First-principles data

crystal & symmetry & case & theory & remark & half-trace of the in-plane stress tensor (compression negative) [GPa] \\
\hline
CoNiB2 & Amm2 & +3% biaxial strain in the (001) plane, other dimensions held & DFT (PBEsol) & doubtful & 17.11 \\
Sr2ZrSnO6 & I4/m & -2.4% biaxial strain in the (100) plane, other dimensions held & DFT (PBEsol) & - & -10.68 \\